Computed values

As2 In3 P1 (Imm2, no. 44); r2SCAN meta-GGA; hole mass (harmonic mean over directions) 0.077 m_e
Nb1 S6 V1 (P-1, no. 2); r²SCAN+D3(BJ) (remark: doubtful: it includes the strain energy of another functional's geometry); energy of mixing from NbS3 and VS3 in the P-1 structure -3.000 meV/atom
Hf1 Ir1 Ni1 Pt1 (Pmmm, no. 47), gold replacing platinum (Au_Pt), 1 of 8 replaced; r2SCAN meta-GGA; lattice constant a 3.828 Å; lattice constant b 3.871 Å; lattice constant c 4.010 Å; mean distance from the doped site to its 12 nearest neighbours 2.781 Å; change in volume per atom 0.316 %
Cl1 Cu1 H3 N1 (I213, no. 199), neutral nitrogen monovacancy (V_N), 48-atom supercell, referenced to the pure elements; mBEEF (remark: doubtful: it includes the strain energy of another functional's geometry); formation energy 4.36 eV
Ca2 O3 Zn1 (Immm, no. 71); DSH; calculated widest gap near the Fermi level 5.719 eV; calculated gap between filled and empty levels 5.719 eV
Al1 Co1 Hf1 Ir1 (F-43m, no. 216); HISS; density of states within about 0.2 eV of the Fermi level 0.185 states/eV per atom; spin polarisation near the Fermi level 100 %; largest spin moment on one atom 1.611 μB
MgZn5S5Se (R3m), neutral Zn interstitial, 36-atom cell; HSE06 hybrid DFT; calculated widest gap near the Fermi level 1.688 eV; calculated gap between filled and empty levels 1.688 eV
Hg2Zn3S5 (Imm2), (100) surface, 7.8 Å film; r²SCAN+rVV10; calculated smallest direct gap 1.874 eV
Te2 W1, bismuth replacing tellurium (Bi_Te) in a sheet, 1 of 24 replaced; r2SCAN meta-GGA; work function 4.90 eV
Sn2Sb2Se5 (P-3m1), neutral Sb vacancy, 36-atom cell, from the pure elements; rVV10; formation energy 1.54 eV
Al4 As1 In2 N5 (P3m1, no. 156), cadmium replacing indium (Cd_In) (site 1 of 2), 1 of 6 replaced; SOGGA; substitution energy 0.46 eV
Cd1 Cu2 Yb5 (Fmmm, no. 69); DFT (PBEsol) (remark: doubtful); density of states within about 0.4 eV of the Fermi level 6.057 states/eV per atom
Cu1 Ge1 Zr1 (Pnma, no. 62); PET-OMat-S (machine-learned potential); formation energy -0.58 eV per atom
Co2 Mn1 Ti8 W1 (C2/m, no. 12); MACE-MPA-0 (machine-learned potential); shear modulus (Hill average) 47.58 GPa; Young's modulus (Hill average) 128.9 GPa; highest zone-centre vibration of the computed cell 265.1 cm⁻¹; Poisson's ratio (Hill average) 0.354; longitudinal speed of sound in a polycrystal 5.518 km/s; transverse speed of sound in a polycrystal 2.622 km/s
Ag3 Te2 (P-421m, no. 113), (0 0 1) surface, film 15.4 angstroms in thickness; BLYP; work function 4.71 eV
ZrNiSi (I4/mmm), (001) surface, 19.4 Å film; vdW-DF-C09; calculated band gap 0.00 eV
LiGaMn2O6 (R3), neutral Li vacancy, 40-atom cell, from the pure elements; r2SCAN meta-GGA; formation energy 5.36 eV
SrTiO3 (R-3), (10-11) surface, 13.3 Å film; PBEsol+U; electron affinity 0.31 eV; vs experimental value: SrTiO3 (perovskite, Pm-3m): electron affinity 4.1 eV
Ba2 Bi1 Ca2 S1 Sb1 (I4mm, no. 107), (1 0 0) surface, film 13.0 angstroms in thickness; r2SCAN meta-GGA; mean distance to the nearest neighbour 3.003 Å; distance between the film's outermost nuclei 11.06 Å; shortest distance between two atoms 2.634 Å
MgAl2O4 spinel, germanium replacing aluminum (Ge_Al), 1 of 16 replaced; r²SCAN+rVV10; net spin moment of the cell 1 μB; largest spin moment on one atom 0.355 μB
Sc2Se3 (P-3m1), sheet, 2 layers; HSE06+D3; calculated band gap 2.26 eV; vs experimental value: bulk Sc2Se3 (Fddd): band gap 2.13 eV
Al3GaSe6 (Cm); HSE06 hybrid DFT; density 3.701 g/cm³; mean distance to the nearest neighbour 2.372 Å; lattice constant a 13.18 Å; lattice constant b 7.085 Å; lattice constant c 7.109 Å; β of the conventional cell 122.4 °
As2 Ga9 In15 Se10 Te12 (Cm, no. 8), distant dopant pair; HSE06+D3(BJ) (remark: doubtful: the moment doesn't fit the electron count, so bands are partly filled on this k-mesh); calculated gap between filled and empty levels 0.000 eV; net spin moment of the cell 1.5 μB; largest spin moment on one atom 0.231 μB
Ge2 O6 Zr1, thin film exposing the (10-11) face, around 12 Å in thickness, indices relative to the ordered structure's axes, outermost O exchanged for Se; HSE06 hybrid DFT; calculated smallest direct gap 3.563 eV
Cr1 N2 W1 (Cm, no. 8), molybdenum replacing tungsten (Mo_W), 1 of 8 replaced; DFT (PBEsol); substitution energy -0.28 eV
Cr1 Mo1 W1, thin film exposing the (100) face, around 9 Å in thickness, indices relative to the ordered structure's axes, outermost Cr exchanged for Mn; r2SCAN meta-GGA; magnetic moment 0.30 μB per atom
Rb2AgCoCl6 (P-3m1), (10-10) surface, 5.9 Å film; N12-SX; calculated smallest direct gap 2.671 eV
Ca1 Te3 Y2, thin film exposing the (010) face, ca. 9 Å thick; DFT (PBEsol); density of states within about 0.2 eV of the Fermi level 0.483 states/eV per atom
Bi2 S1 Se2 (Pnma, no. 62), (0 0 1) surface, film 11.2 angstroms in thickness; PET-OMAD-S (machine-learned potential); surface energy 0.30 J/m²
MnPt2Al (P4/mmm), (110) surface, 12.1 Å film; r2SCAN meta-GGA (remark: not the ground state); surface energy 1.74 J/m²
VSn (P6/mmm), (10-11) surface, 7.6 Å film; DFT-LDA (remark: doubtful: it includes the strain energy of another functional's geometry); surface energy 1.89 J/m²
Cd1 Se2 Zn1 (R3m, no. 160); DFT (PBEsol); volume 25.2 Å³ per atom